Computed values

AlN, complex of interstitial H and Hf at the Al position (H$_\text{i}$–Hf$_\text{Al}$), charge -1, spin 1/2, about C1 symmetry, nucleus: Al with 4 N at 1.87 to 1.90 Å, 5.25 Å from the atom with the most spin / PBEsol on HSE06 geometries (remark: rough, as it's sensitive to the k-mesh; the isotropic part lacks core polarization) / ²⁷Al isotropic hyperfine coupling constant: 40.8 MHz / axial part b of the aluminum-27 hyperfine interaction (A∥ = A$_{iso}$ + 2b): 0.98 MHz